Computed values

According to r²SCAN+rVV10, MgSb4Te4 [R-3m, No. 166] has a shear modulus μ of 17 GPa and a modulus of elasticity of 43 GPa.
According to r²SCAN, TcMn4OsZn2C [Pmmm, No. 47] has an average volume per atom of 12.9 Å3/atom.